DFT results

crystal, space group, system, functional, remark, result
TiHfO4, I-4m2, -, GGA-PBE, -, hole mass (harmonic mean over directions) 2.598 m_e
In6GeSSe4, -, sheet, DFT-LDA, doubtful: a label or description may not fit the structure that was computed, calculated band gap 0.00 eV